antiperovskite PbSr₃O (Pm3̄m, no. 221) | r²SCAN | shear modulus 39 GPa | Young's modulus 92 GPa
θ-tantalum nitride | r²SCAN | shear modulus 258 GPa | Young's modulus 625 GPa; vs experiment: TaN (hexagonal): Young's modulus = 590 GPa
orthorhombic Sn₆PdSr₂ (Cmce, no. 64) | r²SCAN | shear modulus 28 GPa | Young's modulus 72 GPa
tetragonal Zn₂Au₆Pd (P4₂/mnm, no. 136) | r²SCAN | shear modulus 17 GPa | Young's modulus 50 GPa